Bi2O2Te (I4/mmm), (101) surface, 11.5 Å film by PBE → VBM depth below vacuum 4.0 eV